DFT results

Task: estimate the r²SCAN+rVV10 result for a ThSn2N(1 0 3) slab (#129).
Answer: work function 3.48 eV

Q: What does r²SCAN+rVV10 give for a Te4I(11-20) slab (#166)?
A: The work function is 5.00 eV.

Q: What does r2SCAN give for a Nb2V2C3(3 1 -1) slab (#12)?
A: The work function is 3.96 eV.

Q: What does r2SCAN give for the (210) surface of TaPtGa (F-43m)?
A: The work function is 4.31 eV.